DFT results

| Crystal | Space group | Theory | Magnetic moment per atom [μB/atom] |
|---|---|---|---|
| NaCa<sub>3</sub>Mn<sub>8</sub>Si<sub>8</sub> (sodium calcium manganese silicide) | P4/mmm | PBEsol | 0.0 |